Computed values

## cesium cadmium telluride (Cs2Cd3Te4) (Pnma), temperature: 100
r2SCAN+rVV10 results
r2SCAN-BTE phonon thermal conductivity at 100 K, maximised over all directions: 1.03 W/m·K
r2SCAN-BTE orientationally averaged lattice thermal conductivity at 100 K in the isotopically pure limit: 0.88 W/m·K
four-phonon contribution to the total scattering rate of heat-carrying phonons at 100 K (BTE, r2SCAN): 7.8 %
r2SCAN BTE mean free path Λ50 at 50% thermal conductivity accumulation at 100 K: 48.1 nm
phononic thermal conductivity κph parallel to the crystallographic a axis at 100 K from the BTE at the r2SCAN level: 0.66 W/m·K
BTE-calculated b-direction phonon thermal conductivity κph at 100 K in r2SCAN: 1.03 W/m·K